First-principles data

| Crystal | Space group | System | Theory | (+/2+) charge transition level above the VBM [eV] | (+/2+) charge transition level below the CBM [eV] | (-/+) charge transition level above the VBM [eV] | (-/+) charge transition level below the CBM [eV] |
|---|---|---|---|---|---|---|---|
| BaMo<sub>3</sub>O<sub>10</sub> | No. 14 | Mo-site Ta (Ta<sub>Mo</sub>), site 4e at 0.33 0.65 0.63 | hybrid DFT (HSE06) | 1.14 | 2.62 | 1.53 | 2.23 |